Simulation summary

| compound | case | functional | remark | result |
|---|---|---|---|---|
| GaAs (001) (clean, c(4x4) beta reconstruction) | reaction PH3(g) → PH2* + H* (dissociative adsorption) at the two atoms of one dimer (bare As and bare As), at the center dimer of a dimer block, 1.28 nm² supercell | r²SCAN+rVV10 | other bonds change too | difference in zero-point energy between the product and the separated reactants (product minus reactants) 0.03 eV |
| non-crystalline Al2SiO5 | reaction Si-O + H2O → Si-OH + H-O of one molecule with one Si-O bond, at a representative 1.66 Å Si–O bond, with the attacked Si coordinated by 4 O, and the leaving O by 1 Si and 2 Al at 106° and 116° to that bond | r²SCAN+rVV10 | a learned potential made the glass; other bonds change too; the attacked bond doesn't fully break | change in zero-point energy on reaction (from the free molecule and the empty glass) 0.14 eV |